inverse spinel SnZn2O4 (P4122, No. 91), Ru replacing Sn by r²SCAN → distance from the Ru atom to its nearest neighbour, O (charge -1) 2.04 Å, displacement of the Ru atom from the lattice site (charge -1) 0.04 Å